Q: What does HISS give for a Se vacancy–F complex near the amorphous HfO₂/monolayer WSe₂ interface (1.6 Å into the monolayer WSe2 from interface 1) (remark: one site in one model; shallow levels aren't counted; includes a wider rearrangement of the stack; its depth differs with its charge)?
A: The lowest-energy charge state when the Fermi level is at the conduction band edge of the WSe₂ monolayer is -3 e.